First-principles data

Crystal & System & Theory & E_vac − EF [eV] \\
\hline
TiN(111) with a full monolayer of O at the next-layer N lattice sites and 1/3 ML H bonded to O & inhibitor layer of 3-hexyne (bound by hexyne + H* → C6H11*), lateral cell area 1.62 nm², 0.6 molecules per square nanometre & r2SCAN+rVV10 & 3.48 \\